Compound, Symmetry, System, Theory, Remark, Isotropic ⁶⁹Ga hyperfine coupling a [MHz], Axial ⁶⁹Ga hyperfine coupling b (A∥ = a + 2b) [MHz]
β-Ga2O3, C2/m, "N on O's site next to interstitial Li, charge +1, spin 1/2, on the O site with 3 Ga at a mean 1.87 Å, about C1 symmetry, nucleus: Ga with 3 O at 1.84 to 1.87 Å and 1 N at 1.89 Å, 1.89 Å from the atom with the most spin", r²SCAN on HSE06 geometries, the isotropic part lacks core polarization; in a test radical the isotropic part was over 25% off the all-electron value, -132, 3.16
wurtzite gallium mononitride, -, "defect pair of a Li substitutional on Ga and a Fe substitutional on Ga, charge +1, spin 3, about Cs symmetry, nucleus: Ga with 4 N at 1.93 to 1.95 Å, 4.54 Å from the atom with the most spin, mean of 2 alike", hybrid DFT (HSE06), may be spin-contaminated; the isotropic part lacks core polarization, -17.3, 0.28